Q: What does DFT-r2SCAN give for substitutional In on the Ti site in amorphous TiSi (mean over sites) (remark: not checked against measurements; a learned potential made the glass; only 2 sites gave a value; sites were chosen for an easy hop of the host's atom)?
A: The vacancy-mediated migration barrier into an adjacent Ti vacancy is 0.23 eV and the relative activation energy for vacancy hopping vs Ti (barrier difference less binding) is -0.70 eV.